Computed values

* amorphous In-Ga oxide (In:Ga = 3:1), 108 O atoms, defect-free, quenched sample 5: r²SCAN (remark: not checked against measurements; a learned potential made the glass) one-sigma scatter of initial-state 1s BE shifts among O atoms 0.36 eV, minimum initial-state O 1s binding energy shift relative to the mean -0.96 eV, max. initial-state O 1s BE shift (vs. the mean of these O atoms) 0.95 eV